Computed values

[PW91] MgCu2-type LaAl2: lowest Γ-point phonon frequency excluding acoustic modes (imaginary reported as negative) = 104.6 cm-1
[DFT-PBE] full-Heusler NbFe2Al (Fm-3m), +1.5% biaxial strain in the (001) plane: lowest Γ-point phonon frequency excluding acoustic modes (imaginary reported as negative) = 215.9 cm-1
[SevenNet-l3i5 (machine-learned potential)] trigonal Ge7Sn (P3m1), -1.5% (0001) biaxial strain: lowest Γ-point phonon frequency excluding acoustic modes (imaginary reported as negative) = 36.92 cm-1
[PBE+D3(BJ)] hexagonal WMoS4 (P-6m2), (0001) biaxial strain, ε∥ = +1.5%, ε⊥ = 0: lowest Γ-point phonon frequency excluding acoustic modes (imaginary reported as negative) = 30.39 cm-1, mean clamped-ion dielectric constant = 12.29, long-wavelength index of refraction (isotropic average) = 3.506
[DFT-PBE] rhombohedral RbBe2BO3F2 (R32): lowest Γ-point phonon frequency excluding acoustic modes (imaginary reported as negative) = 71.25 cm-1, mean clamped-ion dielectric constant = 2.187, long-wavelength index of refraction (isotropic average) = 1.479, ne − no = -0.081; vs lab value: size of the birefringence 0.073 (at 694.3 nm)
[MACE-MPA-0 (machine-learned potential)] MnPtSn (P42/mmc): lowest Γ-point phonon frequency excluding acoustic modes (imaginary reported as negative) = 81.95 cm-1
[SevenNet-l3i5 (machine-learned potential)] monoclinic Ti7NbN8 (C2/m): lowest Γ-point phonon frequency excluding acoustic modes (imaginary reported as negative) = 132.5 cm-1
[PET-OMAD-S (machine-learned potential)] rhombohedral Al2CS (R3m), uniaxial strain ε = -0.5% along [1-100]: lowest Γ-point phonon frequency excluding acoustic modes (imaginary reported as negative) = 141.6 cm-1
[EAM (force field)] tetragonal CoPtCu2 (P4mm): lowest Γ-point phonon frequency excluding acoustic modes (imaginary reported as negative) = 100.5 cm-1
[MACE-MPA-0 (machine-learned potential)] tetragonal Fe2CoNi (P4/mmm): lowest Γ-point phonon frequency excluding acoustic modes (imaginary reported as negative) = 112.5 cm-1
[DFT (LDA)] hexagonal SnGe (P63mc), uniaxial strain ε = +1.6% along [11-20]: lowest Γ-point phonon frequency excluding acoustic modes (imaginary reported as negative) = 39.92 cm-1
[DFT-PBEsol] tetragonal AgO (P42/mmc), +1.6% (001) biaxial strain: lowest Γ-point phonon frequency excluding acoustic modes (imaginary reported as negative) = 121.7 cm-1
[optB88-vdW] tetragonal ZrO2 (P42/nmc), +2.4% (001) biaxial strain: lowest Γ-point phonon frequency excluding acoustic modes (imaginary reported as negative) = 18.57 cm-1
[DFT-PBE] hexagonal YAgO2 (P63/mmc), +1.2% (0001) biaxial strain: lowest Γ-point phonon frequency excluding acoustic modes (imaginary reported as negative) = 31.08 cm-1, mean clamped-ion dielectric constant = 4.882, long-wavelength index of refraction (isotropic average) = 2.209, ne − no = -0.052
[PET-OMat-S (machine-learned potential)] monoclinic RbKDy2S4 (C2/m): lowest Γ-point phonon frequency excluding acoustic modes (imaginary reported as negative) = 69.51 cm-1
[DFT-r2SCAN] cubic YLu3Ni4Sb4 (P-43m), pressurized to 9 GPa: lowest Γ-point phonon frequency excluding acoustic modes (imaginary reported as negative) = 93.45 cm-1
[SevenNet-l3i5+D3(BJ) (machine-learned potential)] rhombohedral Al2PSb (R3m), pressurized to 2 GPa: lowest Γ-point phonon frequency excluding acoustic modes (imaginary reported as negative) = 72.15 cm-1
[Stillinger-Weber (force field)] trigonal HgZn3S3Se (P3m1): lowest Γ-point phonon frequency excluding acoustic modes (imaginary reported as negative) = 45.22 cm-1
[DFT-PBEsol] rhombohedral NaBiHf2O6 (R3): lowest Γ-point phonon frequency excluding acoustic modes (imaginary reported as negative) = 105.0 cm-1
[MACE-MPA-0 (machine-learned potential)] FeSe, sheet, -2% uniaxial strain along a shortest lattice vector: lowest Γ-point phonon frequency excluding acoustic modes (imaginary reported as negative) = 106.5 cm-1
[SevenNet-l3i5+D3(BJ) (machine-learned potential)] rhombohedral Al2PAs (R3m), uniaxial strain ε = -1.5% along [11-20]: lowest Γ-point phonon frequency excluding acoustic modes (imaginary reported as negative) = 85.01 cm-1
[PET-OMat-S (machine-learned potential)] tetragonal CoPtSi2 (P4/mmm) (remark: doubtful: it relaxed to a cell whose proportions differ from the given one's by over 8%): lowest Γ-point phonon frequency excluding acoustic modes (imaginary reported as negative) = 45.16 cm-1
[CHGNet 0.3.0 (machine-learned potential)] cubic PbZrO3 (Pm-3m), in the PbTiO3 lattice: lowest Γ-point phonon frequency excluding acoustic modes (imaginary reported as negative) = -255.1 cm-1
[DFT-PBE] cotunnite-type CaH2 (Pnma), -1.6% (010) biaxial strain: lowest Γ-point phonon frequency excluding acoustic modes (imaginary reported as negative) = 121.0 cm-1, mean clamped-ion dielectric constant = 4.496, long-wavelength index of refraction (isotropic average) = 2.120